DFT results

formula; symmetry; system; experiment; theory; theoretical VBM–CBM gap [eV]
Mn2V3O8; R-3, #148; -; -; r2SCAN+U; 1.25
MgIn2Po4; R-3m, #166; -; -; r2SCAN+rVV10; 0.00
Ca3Al2As4; C2/c; -; -; hybrid DFT (HSE06); 1.70
Rb2ThCl6; Fm-3m; -; -; hybrid DFT (HSE06); 6.37
CaY2Br6; C2/m; -; -; rev-vdW-DF2; 0.28
TiMo2C3; P63/mmc, #194; -; -; hybrid DFT (HSE06); 0.00
Ba3HgCd5P6; P31m; start: r²SCAN; -; GW (G0W0@r2SCAN); 1.19
Ba2Lu2O5; Pmma, #51; -; -; hybrid DFT (HSE06); 3.53
InSb; Pa-3, #205; -; InSb (zincblende, F-43m): band gap 0.18 eV (298 K); r2SCAN+rVV10; 0.00
Sr3InGeI5; P3m1, #156; -; -; hybrid DFT (HSE06); 0.85
Rb2SnI6; Fm-3m, #225; -; -; hybrid DFT (HSE06); 0.68
AlAsO4; I-4, #82; -; -; r2SCAN0; 7.93
CsEuBr2Cl; Pnma, #62; -; -; r2SCAN+rVV10; 1.31
RbAlTe2O8; C2/m, #12; -; -; hybrid DFT (HSE06); 3.40
PdCl3; C2/m, #12; -; -; r2SCAN+rVV10; 0.00
KYb3N; P63/mmc, #194; -; -; DFT (r2SCAN); 0.00